{"formula": "(Al, Ta) co-doped rutile TiO2 with 1 Al and 1 Ta on Ti sites in 8 formula units", "case": "most energetically favorable configuration examined, (110) film with 0% biaxial misfit strain, symmetry Cm, ideal rutile parent-cell axes a ≤ b", "xc": "r2SCAN+rVV10", "remark": "not checked against measurements; for one orientation of the dopants; undoped rutile TiO2 comes out much too soft; includes local shifts around the defects", "average Ti polar off-centering along a [Å]": 0.020, "polar displacement parallel to b averaged over titanium sites [Å]": 0.020, "average Ti polar off-centering along c [Å]": 0.033}